Calculated properties

Al2BiLaO6 in R3
functional: MACE-MPA-0 (machine-learned potential)
elastic constant C44: 81.85 GPa
Poisson's ratio (Hill average): 0.253
longitudinal speed of sound in a polycrystal: 6.156 km/s
transverse speed of sound in a polycrystal: 3.538 km/s
elastic Debye temperature: 520.5 K

CsRbAuI in F-43m
functional: GGA-PBEsol
elastic constant C44: 6.23 GPa
Poisson's ratio (Hill average): 0.283
longitudinal speed of sound in a polycrystal: 2.024 km/s
transverse speed of sound in a polycrystal: 1.114 km/s
elastic Debye temperature: 108.3 K

Rb2InBiCl6 in R3
functional: SevenNet-l3i5 (machine-learned potential)
elastic constant C44: 4.50 GPa
Poisson's ratio (Hill average): 0.433
longitudinal speed of sound in a polycrystal: 2.313 km/s
transverse speed of sound in a polycrystal: 0.795 km/s
elastic Debye temperature: 81.64 K

YCaNaF6 in P3
functional: PET-MAD-S 1.6 (machine-learned potential)
elastic constant C44: 53.52 GPa
Poisson's ratio (Hill average): 0.266
longitudinal speed of sound in a polycrystal: 6.150 km/s
transverse speed of sound in a polycrystal: 3.475 km/s
elastic Debye temperature: 501.2 K

ScCsTe2 in P6_3/mmc
functional: MACE-MPA-0 (machine-learned potential)
elastic constant C44: 16.10 GPa
Poisson's ratio (Hill average): 0.263
longitudinal speed of sound in a polycrystal: 3.150 km/s
transverse speed of sound in a polycrystal: 1.785 km/s
elastic Debye temperature: 178.1 K

ordered InP0.75Sb0.25 in R3m
functional: optPBE-vdW
elastic constant C44: 20.86 GPa
Poisson's ratio (Hill average): 0.292
Vickers hardness (empirical estimate): 3.578 GPa
longitudinal speed of sound in a polycrystal: 4.104 km/s
transverse speed of sound in a polycrystal: 2.223 km/s
elastic Debye temperature: 239.9 K

Pt3W2 in I4/mmm
functional: PET-OMat-S (machine-learned potential)
elastic constant C44: 106.7 GPa
Poisson's ratio (Hill average): 0.316
longitudinal speed of sound in a polycrystal: 4.448 km/s
transverse speed of sound in a polycrystal: 2.305 km/s
elastic Debye temperature: 307.4 K

GaBa2 in I4/mcm
functional: PET-MAD-S 1.6 (machine-learned potential)
elastic constant C44: 9.20 GPa
Poisson's ratio (Hill average): 0.250
longitudinal speed of sound in a polycrystal: 2.689 km/s
transverse speed of sound in a polycrystal: 1.552 km/s
elastic Debye temperature: 145.3 K

Sr4GeTe5 in I4/mmm
functional: PET-OMat-S (machine-learned potential)
elastic constant C44: 13.05 GPa
Poisson's ratio (Hill average): 0.249
longitudinal speed of sound in a polycrystal: 3.488 km/s
transverse speed of sound in a polycrystal: 2.017 km/s
elastic Debye temperature: 201.6 K

Sc3In2GaN6 in P3m1
functional: PET-OMat-S (machine-learned potential)
elastic constant C44: 51.01 GPa
Poisson's ratio (Hill average): 0.328
longitudinal speed of sound in a polycrystal: 6.375 km/s
transverse speed of sound in a polycrystal: 3.223 km/s
elastic Debye temperature: 440.0 K

ordered In2P0.5Sb0.5Bi in P-4m2
functional: HSE
elastic constant C44: 27.18 GPa
Poisson's ratio (Hill average): 0.290
longitudinal speed of sound in a polycrystal: 3.404 km/s
transverse speed of sound in a polycrystal: 1.851 km/s
elastic Debye temperature: 189.7 K

ordered K1.5Na0.5Se in P-4m2
functional: SevenNet-0 (machine-learned potential)
elastic constant C44: 3.70 GPa
Poisson's ratio (Hill average): 0.361
longitudinal speed of sound in a polycrystal: 3.368 km/s
transverse speed of sound in a polycrystal: 1.573 km/s
elastic Debye temperature: 159.7 K

K2MgGeSe4 in I-42m
functional: SevenNet-0 (machine-learned potential)
elastic constant C44: 4.50 GPa
Poisson's ratio (Hill average): 0.322
longitudinal speed of sound in a polycrystal: 2.740 km/s
transverse speed of sound in a polycrystal: 1.403 km/s
elastic Debye temperature: 153.4 K

AlZr6Ag in P4/mmm
functional: PET-OMat-S (machine-learned potential)
elastic constant C44: 47.95 GPa
Poisson's ratio (Hill average): 0.307
longitudinal speed of sound in a polycrystal: 4.641 km/s
transverse speed of sound in a polycrystal: 2.448 km/s
elastic Debye temperature: 294.3 K

Mo4W2TaTi in P4/mmm
functional: PET-MAD-S 1.6 (machine-learned potential)
elastic constant C44: 79.46 GPa
Poisson's ratio (Hill average): 0.301
longitudinal speed of sound in a polycrystal: 4.935 km/s
transverse speed of sound in a polycrystal: 2.632 km/s
elastic Debye temperature: 346.9 K

CaMgPt2Al in I-4m2
functional: PET-OMAD-S (machine-learned potential)
elastic constant C44: 26.70 GPa
Poisson's ratio (Hill average): 0.370
longitudinal speed of sound in a polycrystal: 3.934 km/s
transverse speed of sound in a polycrystal: 1.786 km/s
elastic Debye temperature: 223.8 K